Computed values

We ran DFT-PBEsol on a (010)-oriented surface of orthorhombic NiPt5Si3 (space group Amm2) (11.3 Å slab) and found that its E_surf is 1.7 J/m2.